DFT results

| Compound | Symmetry | Theory | Refractive index at 589 nm (at 7° from c) | Refractive index at 589 nm (along b) | Refractive index at 589 nm (nearly perpendicular to the bc plane) |
|---|---|---|---|---|---|
| CeB4O6(OH)2Cl | Cc, #9 | r²SCAN+U shifted to the HSE06 gap | 1.62 | 1.64 | 1.65 |